First-principles data

- hydroxylated anatase TiO2(001) surface (4.7 terminal OH/nm²), Ti atom (in HI2OTi; bonded to O and 2 I, and to 2 O of the surface) of the adsorbed product of the step O-TiI3* + H2O → O-TiI2(OH)* + HI (earlier: TiI4 binds at O-H and loses I as HI), coverage 0.78 per nm²: r²SCAN ΔSCF on r²SCAN+rVV10 geometries (remark: not checked against measurements; the real surface's full reconstruction is left out; the product may have lower forms; less sure for a transition metal in a compound) core-level Ti 2p3/2 binding-energy shift (relative to Ti bonded to 4 I in gaseous titanium tetraiodide) -0.47 eV, initial-state part of the Ti 2p3/2 shift (relative to Ti bonded to 4 I in gaseous titanium tetraiodide) 0.14 eV, final-state (screening) part of the Ti 2p3/2 shift (relative to Ti bonded to 4 I in gaseous titanium tetraiodide) -0.61 eV